Relaxed structures from a DFT study of an O vacancy near the interface of amorphous SiO2 on β-Ga2O3(-201)

They can include metastable forms and reference structures, such as a clean host or a free molecule. Learned potentials proposed many of the starting structures, and made any amorphous part.

A reaction's end (FGa60HO155Si33), relaxed in HSE06:
250
Lattice="10.5862 0 0 0.3246 10.5813 0 0 0 27.0751" pbc="T T T"
Ga 4.111 6.84 0.285
Ga 7.998 0.607 0.372
Ga 10.258 2.912 0.671
Ga 1.754 4.779 0.702
O 3.506 5.181 0.838
O 9.777 1.131 0.853
O 5.819 7.189 0.916
O 8.045 9.415 0.912
O 1.425 3.041 1.119
O 8.973 6.559 1.07
O 2.084 0.337 1.21
Ga 6.376 8.851 1.336
O 10.77 8.902 1.279
O 6.942 1.651 1.415
O 3.043 8.008 1.379
O 4.117 2.394 1.495
O 6.287 4.489 1.482
O 5.14 10.124 1.544
O 9.063 3.879 1.599
O 0.829 5.992 1.706
Ga 4.55 4.104 2.224
Ga 0.143 0.091 2.287
Ga 5.319 1.227 2.347
Ga 7.434 3.244 2.313
Ga 6.57 6.118 2.347
Ga 9.031 8.472 2.284
Ga 2.472 2.107 2.409
Ga 1.493 7.559 2.427
Ga 3.522 9.623 2.417
Ga 9.682 5.482 2.558
O 7.19 8.018 2.985
O 0.779 1.539 3.311
O 1.704 9.323 3.335
O 9.52 10.066 3.272
O 2.965 3.699 3.396
O 5.063 5.695 3.394
O 10.02 7.297 3.433
O 3.471 0.757 3.469
O 5.779 2.882 3.47
O 7.941 5.336 3.468
O 6.362 0.113 3.652
O 8.526 2.283 3.667
O 10.71 4.389 3.746
O 4.529 8.551 3.685
O 2.313 6.548 3.798
Ga 8.029 0.612 4.185
Ga 10.22 2.692 4.21
Ga 1.834 4.833 4.241
Ga 4.036 6.887 4.274
Ga 6.182 9.061 4.268
Ga 1.531 9.421 5.234
Ga 3.401 0.935 5.313
Ga 5.588 3.075 5.279
Ga 7.762 5.223 5.308
Ga 9.921 7.322 5.299
O 5.083 1.404 5.883
O 7.274 3.551 5.878
O 9.45 5.65 5.901
O 1.015 7.772 5.859
O 3.204 9.839 5.854
O 0.043 0.031 6.033
O 6.573 6.408 6.045
O 8.715 8.506 6.018
O 7.884 0.713 6.064
O 2.248 2.135 6.1
O 10.083 2.807 6.083
O 4.432 4.249 6.094
O 1.67 4.915 6.105
O 3.841 7.028 6.115
O 6.008 9.16 6.091
Ga 6.082 0.358 7.134
Ga 0.68 1.559 7.093
Ga 8.287 2.458 7.091
Ga 2.881 3.671 7.118
Ga 10.491 4.546 7.114
Ga 5.041 5.787 7.109
Ga 2.066 6.669 7.089
Ga 7.185 7.92 7.115
Ga 4.218 8.798 7.127
Ga 9.375 10.038 7.053
O 9.476 1.224 8.111
O 3.259 5.418 8.122
O 0.518 6.086 8.129
O 5.429 7.546 8.102
O 2.66 8.205 8.107
O 7.593 9.679 8.095
O 4.834 10.359 8.114
O 6.754 1.879 8.177
O 1.083 3.318 8.161
O 8.933 3.953 8.177
O 1.677 0.486 8.338
O 6.08 4.718 8.342
O 8.228 6.811 8.314
O 10.387 8.948 8.27
O 3.902 2.619 8.383
Ga 9.918 7.274 8.846
Ga 7.758 5.144 8.928
Ga 1.49 9.388 8.867
Ga 3.356 0.951 8.957
Ga 5.578 3.061 8.98
Ga 9.326 1.341 9.96
Ga 0.927 3.428 10.03
Ga 3.112 5.53 9.972
Ga 5.26 7.65 9.963
Ga 7.411 9.816 9.964
O 6.973 8.089 10.416
O 9.127 10.252 10.425
O 4.802 5.955 10.486
O 0.397 1.777 10.586
O 2.604 3.886 10.601
O 9.794 7.293 10.702
O 4.159 8.904 10.658
O 1.285 9.409 10.704
O 5.965 0.376 10.829
O 3.148 1.15 10.777
O 5.571 3.216 10.844
O 7.637 5.179 10.807
O 2.012 6.772 10.763
O 10.344 4.58 10.936
O 8.299 2.304 11.306
Ga 7.946 7.036 11.637
Ga 10.195 9.172 11.633
Ga 0.486 6.19 11.692
Ga 2.674 8.368 11.736
Ga 5.721 4.906 11.835
Ga 1.466 0.704 11.908
Ga 4.646 10.423 11.887
Ga 6.414 1.849 12
Ga 3.516 2.803 11.971
Ga 8.782 4.142 11.993
O 8.616 8.653 12.469
O 10.36 0.18 12.645
O 6.328 6.482 12.631
O 2.927 10.007 12.661
O 4.72 1.563 12.786
O 4.163 4.4 12.836
O 1.914 2.31 12.909
O 0.64 7.845 12.857
Ga 9.11 1.411 13.003
O 1.395 5.158 13.006
O 8.887 5.916 12.985
O 3.621 7.287 12.996
O 5.681 9.363 13.118
O 6.807 3.659 13.243
O 7.455 0.749 13.353
O 9.668 3.116 13.375
Ga 7.44 9.519 13.543
Ga 3.072 5.685 13.574
Ga 0.841 3.539 13.741
Ga 5.346 7.656 13.712
H 4.791 1.24 14.244
Si 8.318 6.552 14.45
Si 0.488 7.851 14.495
O 7.349 7.87 14.526
Si 6.723 3.889 14.906
O 0.758 9.364 14.97
O 1.634 6.855 15.066
O 9.716 7.157 15.064
F 4.974 1.016 15.167
O 7.581 5.28 15.187
O 4.836 7.266 15.403
O 0.839 4.166 15.454
O 3.243 5.183 15.545
O 9.28 0.559 15.553
O 7.463 2.604 15.608
Si 1.601 5.477 15.944
Si 0.485 10.527 16.061
O 1.214 1.187 16.21
Si 4.392 4.104 16.232
Si 8.082 1.332 16.396
O 3.308 2.893 16.362
Si 4.87 8.044 16.773
O 3.898 9.355 16.848
O 6.959 0.32 16.95
O 6.394 8.492 17.149
Si 2.201 2.066 17.202
O 1.062 5.899 17.377
O 0.487 9.703 17.438
O 8.939 1.804 17.669
O 4.715 4.609 17.766
O 4.295 7.133 18.003
Si 6.774 9.785 18.026
O 3.109 1.113 18.107
O 8.098 4.179 18.205
O 1.362 2.967 18.275
Si 3.834 10.161 18.256
Si 0.276 6.281 18.741
O 9.239 6.414 18.714
Si 4.972 5.893 18.762
O 5.377 10.15 18.818
Si 8.491 2.764 18.863
O 6.559 6.199 18.855
Si 1.006 9.277 18.908
Si 7.969 5.499 19.129
O 7.983 9.486 19.072
O 2.582 9.565 19.125
O 0.826 7.706 19.201
O 7.148 2.192 19.574
Si 0.702 3.464 19.679
O 0.656 5.081 19.739
O 9.784 2.879 19.816
O 10.549 10.087 19.855
O 4.369 5.791 20.268
Si 9.012 9.773 20.294
O 7.968 4.993 20.666
O 1.473 3.036 21.01
O 8.132 0.432 21.142
Si 6.994 1.554 21.064
O 5.538 0.892 21.293
O 9.127 8.533 21.33
O 3.365 10.266 21.73
Si 4.442 5.555 21.891
Si 7.357 4.351 22.027
O 7.39 2.734 22.088
Si 4.181 0.804 22.169
O 3.579 2.279 22.181
O 5.79 4.707 22.155
Si 2.376 3.322 22.311
O 3.077 4.776 22.308
O 0.917 8.783 22.538
Si 9.86 8.645 22.776
Si 2.196 9.773 22.808
O 4.549 6.848 22.874
O 8.31 4.91 23.194
O 1.22 0.583 23.27
O 9.32 9.992 23.514
O 9.357 7.337 23.589
O 4.585 0.499 23.703
O 1.493 3.09 23.679
O 3.079 9.184 24.021
Si 8.295 6.222 24.136
O 6.755 6.637 24.222
Si 5.239 7.16 24.345
Si 0.962 1.716 24.366
O 5.54 8.74 24.622
Si 4.423 9.874 24.64
O 9.975 1.592 24.735
Si 9.028 0.25 24.892
O 7.711 0.752 25.649
O 8.713 5.823 25.627
O 4.311 6.66 25.557
O 1.724 1.417 25.78
O 9.923 9.712 25.937
O 4.101 10.432 26.126
O 0.236 7.239 26.326
O 1.801 9.38 26.326
Si 2.279 0.161 26.657
O 10.701 4.647 26.731
Si 0.374 8.789 26.705
Si 9.786 6.055 26.785

A reaction's end (FGa60HO155Si33), relaxed in HSE06:
250
Lattice="10.5862 0 0 0.3246 10.5813 0 0 0 27.0751" pbc="T T T"
Ga 4.117 6.856 0.35
Ga 8.018 0.587 0.379
Ga 10.287 2.897 0.641
Ga 1.778 4.774 0.669
O 9.793 1.122 0.846
O 3.531 5.172 0.837
O 5.85 7.179 0.927
O 8.077 9.395 0.908
O 1.45 3.042 1.104
O 8.996 6.555 1.079
O 2.067 0.335 1.23
Ga 6.408 8.842 1.329
O 10.783 8.885 1.271
O 6.965 1.642 1.402
O 3.056 8.009 1.413
O 4.141 2.38 1.469
O 6.326 4.477 1.456
O 5.16 10.11 1.513
O 9.096 3.87 1.57
O 0.859 5.987 1.673
Ga 4.587 4.089 2.196
Ga 0.18 0.084 2.272
Ga 5.342 1.214 2.319
Ga 7.47 3.232 2.285
Ga 6.621 6.101 2.327
Ga 9.066 8.455 2.274
Ga 2.5 2.101 2.393
Ga 1.492 7.553 2.434
Ga 3.553 9.615 2.417
Ga 9.726 5.463 2.534
O 7.24 8.002 2.98
O 0.818 1.532 3.297
O 1.74 9.318 3.33
O 9.56 10.055 3.253
O 3.516 0.744 3.447
O 5.817 2.869 3.437
O 3.011 3.679 3.38
O 7.994 5.327 3.445
O 5.106 5.679 3.366
O 10.091 7.29 3.413
O 6.399 0.099 3.619
O 8.566 2.277 3.636
O 0.166 4.378 3.718
O 4.578 8.545 3.668
O 2.35 6.532 3.777
Ga 8.068 0.604 4.145
Ga 10.26 2.682 4.181
Ga 1.879 4.815 4.207
Ga 4.077 6.877 4.23
Ga 6.236 9.045 4.245
Ga 5.659 3.062 5.242
Ga 1.601 9.414 5.214
Ga 3.475 0.916 5.29
Ga 7.838 5.215 5.283
Ga 9.994 7.312 5.274
O 7.344 3.542 5.838
O 1.087 7.763 5.838
O 3.274 9.824 5.839
O 5.155 1.392 5.851
O 9.527 5.642 5.877
O 0.122 0.029 5.996
O 7.96 0.702 6.02
O 10.154 2.795 6.049
O 4.504 4.238 6.049
O 6.652 6.412 6.002
O 8.789 8.503 5.972
O 2.319 2.118 6.061
O 1.735 4.896 6.07
O 3.909 7.018 6.075
O 6.079 9.157 6.065
Ga 8.373 2.444 7.039
Ga 5.123 5.784 7.045
Ga 2.144 6.656 7.034
Ga 9.457 10.029 7.002
Ga 6.16 0.344 7.097
Ga 0.763 1.543 7.062
Ga 2.959 3.644 7.064
Ga 10.575 4.531 7.085
Ga 7.265 7.921 7.077
Ga 4.297 8.789 7.102
O 3.338 5.395 8.049
O 7.688 9.669 8.049
O 9.574 1.206 8.06
O 6.844 1.862 8.108
O 1.164 3.297 8.126
O 9.01 3.944 8.117
O 0.621 6.07 8.11
O 5.507 7.544 8.062
O 2.753 8.163 8.098
O 4.915 10.35 8.088
O 10.49 8.942 8.205
O 1.771 0.47 8.312
O 3.982 2.606 8.34
O 6.159 4.72 8.27
O 8.326 6.817 8.257
Ga 7.841 5.147 8.845
Ga 10.016 7.275 8.787
Ga 1.587 9.371 8.829
Ga 5.675 3.049 8.887
Ga 3.446 0.94 8.953
Ga 9.474 1.279 9.901
Ga 3.214 5.467 9.863
Ga 5.316 7.682 9.924
Ga 7.533 9.789 9.916
Ga 1.022 3.407 10
O 4.879 5.967 10.414
O 7.05 8.072 10.352
O 9.264 10.192 10.361
O 0.532 1.74 10.556
O 2.7 3.856 10.568
O 9.922 7.305 10.639
O 5.752 3.203 10.73
O 7.737 5.198 10.712
O 4.238 8.927 10.655
O 1.397 9.296 10.657
O 6.073 0.328 10.768
O 3.247 1.156 10.768
O 10.406 4.553 10.844
O 2.211 6.561 10.992
O 8.442 2.227 11.191
Ga 8.016 7.028 11.559
Ga 10.316 9.144 11.602
Ga 5.888 4.892 11.68
Ga 0.427 6.161 11.723
Ga 2.759 8.437 11.766
Ga 1.577 0.769 11.947
Ga 6.547 1.806 11.881
Ga 8.868 4.074 11.899
Ga 4.773 10.438 11.934
Ga 3.656 2.751 11.961
O 8.714 8.623 12.407
O 10.478 0.152 12.605
O 6.429 6.439 12.581
O 4.899 1.58 12.729
O 4.297 4.408 12.654
O 3.028 10.067 12.67
Ga 3.064 5.72 12.766
O 9.099 5.967 12.832
O 0.85 7.865 12.849
Ga 9.215 1.388 12.905
O 2.04 2.353 12.937
O 7.211 3.665 12.976
O 1.37 5.16 13.027
O 3.709 7.353 13.009
O 5.77 9.323 13.135
O 7.579 0.699 13.266
O 9.821 3.066 13.288
Ga 7.539 9.478 13.493
Ga 5.45 7.582 13.749
Ga 0.94 3.548 13.821
Si 8.522 6.587 14.323
O 7.422 7.798 14.462
Si 0.699 7.878 14.496
Si 7.201 3.846 14.647
O 9.818 7.343 14.899
H 5.822 3.979 15.039
O 8.029 5.209 15.029
O 0.947 9.399 14.967
O 1.637 6.809 15.265
O 7.766 2.507 15.39
O 4.843 7.311 15.422
O 0.782 4.215 15.49
F 4.127 4.842 15.624
O 9.261 0.365 15.716
Si 0.499 10.415 16.134
Si 1.092 5.599 16.236
O 1.123 1.137 16.341
Si 8.104 1.299 16.406
O 3.051 2.914 16.713
Si 4.858 8.055 16.797
O 6.84 0.403 16.899
O 3.89 9.382 16.875
Si 3.533 4.407 17.015
O 10.462 6.092 17.177
O 6.387 8.517 17.159
O 2.283 5.355 17.306
Si 1.991 1.957 17.452
O 0.515 9.541 17.468
O 8.773 1.918 17.723
O 4.266 7.181 18.048
Si 6.733 9.837 18.007
O 2.95 1.006 18.301
O 4.537 4.594 18.263
Si 3.781 10.077 18.34
O 7.919 4.314 18.369
O 1.087 2.762 18.511
Si 10.427 6.34 18.769
O 5.345 10.141 18.844
Si 8.267 2.84 18.932
Si 4.769 6.023 19.034
Si 0.976 9.162 18.966
O 7.985 9.593 19.011
O 6.336 6.296 19.207
O 8.892 6.619 19.176
O 0.712 7.603 19.225
O 2.567 9.371 19.186
Si 7.723 5.554 19.403
O 6.93 2.23 19.619
O 0.377 5.058 19.568
Si 0.415 3.473 19.795
O 10.53 10.055 19.869
O 9.507 2.882 19.962
Si 8.964 9.816 20.285
O 4.091 6.031 20.499
O 7.76 4.909 20.871
O 8.03 0.467 21.121
Si 6.829 1.535 21.088
O 1.17 3.244 21.18
O 5.377 0.852 21.291
O 9.032 8.574 21.325
O 3.213 10.284 21.728
O 3.371 2.324 22.049
Si 4.003 0.857 22.135
Si 4.254 5.635 22.069
O 7.129 2.665 22.201
Si 7.116 4.28 22.202
O 5.564 4.712 22.289
Si 2.211 3.383 22.389
O 2.913 4.83 22.497
O 0.821 8.762 22.569
Si 9.758 8.612 22.771
Si 2.082 9.776 22.83
O 4.442 6.931 23.01
O 1.087 0.579 23.294
O 8.078 4.819 23.373
O 9.269 7.264 23.534
O 9.203 9.941 23.531
O 4.39 0.629 23.689
O 1.414 3.076 23.788
O 2.998 9.234 24.041
Si 8.199 6.209 24.185
O 6.702 6.746 24.306
Si 0.838 1.698 24.404
Si 5.191 7.277 24.424
O 5.483 8.87 24.616
Si 4.332 9.971 24.631
O 9.842 1.591 24.73
Si 8.947 0.214 24.892
O 4.273 6.781 25.633
O 7.635 0.672 25.676
O 8.676 5.839 25.665
O 1.565 1.389 25.832
O 9.946 9.719 25.923
O 4.045 10.531 26.123
O 0.224 7.233 26.3
O 1.818 9.343 26.361
Si 2.224 0.166 26.675
O 10.714 4.644 26.704
Si 0.374 8.775 26.696
Si 9.792 6.047 26.781
